First-principles data

Crystal & Functional & Remark & Result \\
\hline
Ge–Si–S glass (7 at.% Ge, 20 at.% Si and 73 at.% S) & r2SCAN+D3 & a learned potential made the glass & formation energy per atom (ΔE$_f$) -0.445 eV atom⁻¹ \\
non-crystalline W–Pt (52 at.% W and 48 at.% Pt) & r2SCAN meta-GGA & a learned potential made the glass & mass per unit volume 19.49 g/cc; mean coordination number ⟨r⟩ 11.8; average bond distance 2.804 Å; formation energy per atom (E$_{form}$) 0.0637 eV atom⁻¹ \\
amorphous H50Si20C15N15 at 2.210 g/cm³ & r2SCAN meta-GGA & a learned potential made the glass & dielectric constant κ (static) 6.53 \\
Zn$_{0.44}$Ge$_{0.3}$W$_{0.2}$Sn$_{0.06}$O$_x$ glass & r2SCAN+rVV10 & a learned potential made the glass & mass per unit volume 5.503 g/cc; E-modulus 61.6 GPa; average number of nearest neighbors per cation 4.56; average bond distance 1.897 Å; formation energy per atom (E$_{form}$) -1.84 eV atom⁻¹ \\
silicon-boron-carbon glass (5 at.% Si, 60 at.% B and 35 at.% C, 2.369 g/cc) & r2SCAN meta-GGA & a learned potential made the glass & dielectric constant κ (static) 14.3 \\
Ta$_{0.58}$Bi$_{0.27}$Zr$_{0.15}$O$_x$ glass & r2SCAN+rVV10 & a learned potential made the glass & mass per unit volume 7.442 g/cc; E-modulus 75.4 GPa; average number of nearest neighbors per cation 5.69; average bond distance 2.078 Å; formation energy per atom (E$_{form}$) -2.76 eV atom⁻¹ \\
amorphous Si69Al31 oxynitride with 48% N & r2SCAN meta-GGA & a learned potential made the glass & dielectric constant κ (static) 7.53 \\
germanium-arsenic-selenium glass (20 at.% Ge, 40 at.% As and 40 at.% Se) & a learned potential & - & density (d) 4.387 g/cc; number density of atoms 34.72 atoms/nm³; average coordination 2.819 \\
amorphous Ge36S50Te14 & r2SCAN meta-GGA & a learned potential made the glass & dielectric constant κ (static) 10.0 \\
amorphous Si54La20Ti20Sr6 oxide & r2SCAN with HSE06's shift & a learned potential made the glass & calculated E$_g$ (Tauc) 4.44 eV; n at 633 nm 1.791 \\
Zn$_{0.7}$W$_{0.2}$In$_{0.1}$O$_x$ glass & r2SCAN+rVV10 & a learned potential made the glass & mass per unit volume 6.075 g/cc; E-modulus 70.0 GPa; average number of nearest neighbors per cation 4.58; average bond distance 1.979 Å; formation energy per atom (E$_{form}$) -1.80 eV atom⁻¹ \\
Zn$_{0.63}$Ga$_{0.37}$O$_x$ glass & r2SCAN with HSE06's shift & a learned potential made the glass & n at 633 nm 1.960 \\
amorphous Si54B46 oxynitride with 11% N & r2SCAN with HSE06's shift & a learned potential made the glass & calculated E$_g$ (Tauc) 5.75 eV; n at 633 nm 1.502 \\
silicon aluminum yttrium oxynitride glass (Si$_{0.55}$Al$_{0.27}$Y$_{0.18}$O$_{1.291}$N$_{0.323}$) & a learned potential & - & density (d) 3.143 g/cc; number density of atoms 77.40 atoms/nm³; coordination number averaged over all cations 4.513 \\
Ge–S glass (29 at.% Ge and 71 at.% S) & r2SCAN+D3 & a learned potential made the glass & formation energy per atom (ΔE$_f$) -0.237 eV atom⁻¹ \\
Ag–Si–S glass (16 at.% Ag, 26 at.% Si and 58 at.% S) & r2SCAN with HSE06's shift & a learned potential made the glass & n at 1550 nm 2.198 \\
Ag–Te–Se glass (5 at.% Ag, 13 at.% Te and 82 at.% Se) & r2SCAN meta-GGA & a learned potential made the glass & dielectric constant κ (static) 14.8 \\
La$_{0.5}$Ti$_{0.38}$Zr$_{0.12}$O$_x$ glass & r2SCAN+rVV10 & a learned potential made the glass & mass per unit volume 5.408 g/cc; E-modulus 96.5 GPa; average number of nearest neighbors per cation 6.44; average bond distance 2.282 Å; formation energy per atom (E$_{form}$) -3.62 eV atom⁻¹ \\
Zn$_{0.6}$Ga$_{0.23}$Hf$_{0.17}$O$_x$ glass & r2SCAN+rVV10 & a learned potential made the glass & mass per unit volume 6.349 g/cc; E-modulus 107 GPa; average number of nearest neighbors per cation 4.63; average bond distance 1.990 Å; formation energy per atom (E$_{form}$) -2.13 eV atom⁻¹ \\
Si–Se–S glass (18 at.% Si, 14.8 at.% Se and 67.2 at.% S) & r2SCAN+D3 & a learned potential made the glass & formation energy per atom (ΔE$_f$) -0.288 eV atom⁻¹ \\
hafnium lutetium oxynitride glass (Hf$_{0.78}$Lu$_{0.22}$O$_{0.756}$N$_{0.756}$) & r2SCAN meta-GGA & a learned potential made the glass & dielectric constant κ (static) 22.5 \\
SiNH glass (atomic ratio Si:N:H = 38:27:35, 2.561 g/cc) & r2SCAN+rVV10 & a learned potential made the glass & E-modulus 144 GPa; average bond distance 1.851 Å; formation energy per atom (E$_{form}$) -0.409 eV atom⁻¹; pressure (p) 8.6 GPa \\
amorphous Si50K28P16B6 oxide & r2SCAN meta-GGA & a learned potential made the glass & dielectric constant κ (static) 5.14 \\
Ga$_{0.57}$Ge$_{0.23}$W$_{0.2}$O$_x$ glass & r2SCAN meta-GGA & a learned potential made the glass & dielectric constant κ (static) 10.7 \\